DFT results

The neutral V(Pd) defect (site 2 of 2) in Mg4Pd3Au in R-3m (32-atom supercell, referenced to the pure elements) was studied in r2SCAN+SOC (remark: doubtful: it includes the strain energy of another functional's geometry), where its formation energy equals 1.31 eV.
the Pd6BBi2(111) surface in Fm-3m (14.5 Å thick film) was studied in vdW-DF2 (remark: doubtful), where its density of states within about 0.2 eV of the Fermi level equals 0.516 states/eV per atom.
Within DFT (PBEsol), C substituting for N (site 4 of 4) in TiMo7N8 in P-6m2 (3.12% C) is found to have a density of states within about 0.4 eV of the Fermi level of 0.438 states/eV per atom.
A neutral Te vacancy (site 5 of 6) in Mg3Cd2HgTe6 in Cm (36-atom cell, from the pure elements) was studied in DFT-LDA (remark: doubtful: it includes the strain energy of another functional's geometry), where its formation energy equals 3.13 eV.